DFT results

- monoclinic Cs₂H₅K₃ [C2/m]: r²SCAN+rVV10 energy separation ΔE to the next valence band 0.17 eV
- monoclinic O₂Si [P2/c]: r2SCAN effective electron mass at 10° to the a direction 0.60 mₑ, effective mass of electrons at an angle of 10° to the normal of the ab plane 0.62 mₑ, electron effective mass along the b axis 0.72 mₑ; vs measured: O2Si (amorphous): electron mass 0.5 m_e (film, tunnelling effective mass, thermally grown thin oxide, Fowler-Nordheim tunnelling)
- orthorhombic B₂Ru₂Y [Fddd]: r2SCAN unscreened Drude ħω_p 2.88 eV, minimum unscreened plasma energy over polarizations 1.70 eV, lowest bulk plasmon energy 15.68 eV, αs (opaque sample) 48 %, visible transmittance T_vis at a film thickness of 10 nm 23 %, width of the hyperbolic region 0.00 eV
- monoclinic AuLa₅S₄ [C2/m]: HSE06 calculated E_gap 0.00 eV